Calculated properties

CeNiGe3 (Cmmm)
functional: r²SCAN
ΔEf: -0.60 eV atom⁻¹